Calculated properties

[HSE06 on r²SCAN geometries] amorphous Ga2O3, Ga atom (neighbours O at 1.84, 1.84, 1.92, 1.94 and 2.10 Å; nearest metal Ga at 2.91 Å; 4.92 Å from the defect) at an O vacancy holding one H (charge 0; as H on metal; the missing O was bonded to 3 Ga; nearest metals Ga at 1.9 Å, Ga at 2.1 Å, Ga at 2.3 Å, Ga at 3.1 Å and Ga at 3.1 Å) (remark: not checked against measurements; a learned potential made the glass; this method's Ga and In couplings were 30 to 70% too small in two measured radicals; the isotropic part lacks core polarization; this form is never the stable one in HSE06): isotropic ⁶⁹Ga hyperfine coupling = 150 MHz, principal ⁶⁹Ga hyperfine value (smallest in size) = 145 MHz, principal ⁶⁹Ga hyperfine value (middle in size) = 145 MHz, principal ⁶⁹Ga hyperfine value (largest in size) = 160 MHz
[LAK on r²SCAN geometries] amorphous In-Ga-Zn-O (In:Ga:Zn = 1:1:2), metal with the most spin at an O vacancy holding one H (charge 0; with one electron trapped on metals) (remark: not checked against measurements; a learned potential made the glass; the isotropic part lacks core polarization; such forms are almost never the stable ones; some sites may ionize in a larger cell; most sites have a separate and much higher structure than the next lower charge's): isotropic ⁶⁹Ga hyperfine coupling (mean over 7 sites where that is Ga) = 1929 MHz, isotropic ⁶⁹Ga hyperfine coupling (lowest of 7 sites where that is Ga) = 813 MHz, isotropic ⁶⁹Ga hyperfine coupling (highest of 7 sites where that is Ga) = 3771 MHz, scatter (1σ) of the isotropic ⁶⁹Ga hyperfine coupling (over 7 sites where that is Ga) = 1245 MHz
[LAK on r²SCAN geometries] amorphous InGaZnO4 of low density (5.53 g/cm³), Ga atom (neighbours O at 1.81, 1.82, 1.85 and 1.86 Å; nearest metal Ga at 3.08 Å; 3.98 Å from the defect) at an O vacancy holding one H (charge 0; as H on metal; the missing O was bonded to 1 Ga and 2 Zn; nearest metals Zn at 1.6 Å, Zn at 1.8 Å, Ga at 2.2 Å, Zn at 3.3 Å and Ga at 3.3 Å) (remark: not checked against measurements; a learned potential made the glass; the isotropic part lacks core polarization; this form is never the stable one in HSE06): isotropic ⁶⁹Ga hyperfine coupling = 83.9 MHz, principal ⁶⁹Ga hyperfine value (smallest in size) = 80.3 MHz, principal ⁶⁹Ga hyperfine value (middle in size) = 80.5 MHz, principal ⁶⁹Ga hyperfine value (largest in size) = 91.0 MHz
[HSE06 on r²SCAN geometries] Ga-Zn-O in the amorphous phase (Ga:Zn at. ratio 5:1), Ga atom (neighbours O at 1.81, 1.84 and 1.86 Å; nearest metal Ga at 2.73 Å; 1.86 Å from the defect) with the most spin in its sphere at an O vacancy with one H 2.2 Å away (charge 0; as H on metal; the missing O was bonded to 2 Ga and 1 Zn; the metals nearest to the vacant site are Ga at 1.8 Å, Ga at 2.0 Å, Zn at 2.4 Å, Ga at 3.1 Å and Ga at 3.1 Å) (remark: not checked against measurements; a learned potential made the glass; this method's Ga and In couplings were 30 to 70% too small in two measured radicals; the isotropic part lacks core polarization; this form is never the stable one in HSE06): isotropic ⁶⁹Ga hyperfine coupling = 972 MHz, principal ⁶⁹Ga hyperfine value (smallest in size) = 905 MHz, principal ⁶⁹Ga hyperfine value (middle in size) = 909 MHz, principal ⁶⁹Ga hyperfine value (largest in size) = 1101 MHz
[HSE06 on r²SCAN geometries] Ga-Zn-O in the amorphous phase (Ga:Zn at. ratio 2:1), metal with the most spin at an O vacancy (charge +1) (remark: not checked against measurements; a learned potential made the glass; this method's Ga and In couplings were 30 to 70% too small in two measured radicals; the isotropic part lacks core polarization; such forms are almost never the stable ones; some sites may ionize in a larger cell): isotropic ⁶⁹Ga hyperfine coupling (mean over 31 sites where that is Ga) = 2102 MHz, isotropic ⁶⁹Ga hyperfine coupling (lowest of 31 sites where that is Ga) = 967 MHz, isotropic ⁶⁹Ga hyperfine coupling (highest of 31 sites where that is Ga) = 3450 MHz, scatter (1σ) of the isotropic ⁶⁹Ga hyperfine coupling (over 31 sites where that is Ga) = 755 MHz, isotropic ⁶⁹Ga hyperfine coupling (mean over the 26 sites where it's bonded to 3 O) = 2135 MHz, isotropic ⁶⁹Ga hyperfine coupling (mean over the 5 sites where it's bonded to 4 O) = 1930 MHz
[DFT-r2SCAN] amorphous In-Ga-Zn oxide (In:Ga:Zn = 3:1:2), Ga atom (neighbours O at 1.82, 1.84, 1.85 and 1.88 Å; nearest metal Zn at 2.98 Å; 4.24 Å from the defect) at an O vacancy with one H 2.7 Å away (charge 0; as H on metal; the missing O was bonded to 1 In, 1 Ga and 2 Zn; the metals nearest to the vacant site are Ga at 1.7 Å, In at 2.0 Å, Zn at 2.8 Å, Zn at 3.0 Å and Zn at 3.0 Å) (remark: not checked against measurements; a learned potential made the glass; it may ionize in a larger cell; this method's Ga and In couplings were 30 to 70% too small in two measured radicals; the isotropic part lacks core polarization; this form is never the stable one in HSE06): isotropic ⁶⁹Ga hyperfine coupling = 44.5 MHz, principal ⁶⁹Ga hyperfine value (smallest in size) = 42.8 MHz, principal ⁶⁹Ga hyperfine value (middle in size) = 43.4 MHz, principal ⁶⁹Ga hyperfine value (largest in size) = 47.3 MHz